Calculated properties

4H-CSi [P6₃mc], Feᵢ, 4H polytype, charge -2, no free-carrier scattering, averaged over directions by r²SCAN + T-matrix and Boltzmann transport (remark: this method missed its lab check on dopants that give free carriers; the defect's scattering is probably a little low) -> κ_L at 300 K with 1 × 10¹⁷ defects/cm³ 428 W/mK, lattice component of the thermal conductivity at 300 K with 1 × 10¹⁸ defects per cm³ 418 W/mK, κ_L at 300 K with 1 × 10¹⁹ defects/cm³ 350 W/mK, lattice thermal conductivity at 300 K for a defect concentration of 1 × 10²⁰ cm⁻³ 194 W/mK
the aqueous cleavage of the Si-N bond of Si(NHSiH3)2(NH2)-NHSiH3 (a cluster model of silicon nitride) by HF, 3 further explicit waters, etchant at 1 mol/L, associative path by r²SCAN-D4/SMD//B3LYP-D4 (remark: this method missed its lab check) -> ΔG(separated reactants → product complex) at 25 °C -76.9 kJ mol⁻¹
clean Si(001)-2×1, calculated in a cell of four dimers, reaction Ge2H6(g) → GeH3* + GeH3* (dissociative adsorption; the two halves go to facing atoms of two dimer rows) at whichever two nearby dimer atoms give the lowest path (bare Si and bare Si), 1.18 nm² cell by transition-state theory on HSE06-D3(BJ)//r²SCAN+rVV10 (remark: r2SCAN+rVV10 missed its lab check on barriers; a spin crossing wasn't calculated; a state with two lone dangling bonds may have a lower, spin-polarized form) -> log10 of the number of barrier crossings per second per free site from the gas at 1 Torr, 400 °C 3.7, log10 of the number of barrier crossings per second per free site from the gas at 1 Torr, 600 °C 3.3, log10 of the number of barrier crossings per second per free site from the gas at 1 Torr, 800 °C 3.1, log10 of the number of barrier crossings per second per free site from the gas at 1 Torr, 1000 °C 3.0, log10[k(400 °C)/s⁻¹], starting from the adsorbed state 8.3, log10[k(600 °C)/s⁻¹], starting from the adsorbed state 9.3
amorphous In-Zn oxide (In:Zn = 1:1), O atom (bonded to 3 In and 1 Zn; 2.77 Å from the defect) at interstitial H (charge -1; as H on metal; nearest metals In at 1.8 Å, In at 2.0 Å, In at 2.9 Å, In at 2.9 Å and In at 3.0 Å) by LAK on r²SCAN geometries (remark: such values missed their lab check; a learned potential made the glass; usually not the lowest form at this charge; the sign means little, as η is near 1) -> ¹⁷O quadrupolar coupling constant C_Q 2.82 MHz